DFT results

Within DFT-PBEsol, an aluminum atom occupying a zinc lattice site (site 1 of 2) in SrAg$_6$Zn$_6$ [C2/m, no. 12] (1 of 12 replaced) is found to have a DOS near E$_F$ (about ±0.4 eV) of 0.316 states/eV per atom.

Within TPSS, Re substituting for W in W4Mo5 [I4/mmm] (1 in 12) is found to have a DOS near E$_F$ (about ±0.4 eV) of 0.610 states/eV per atom.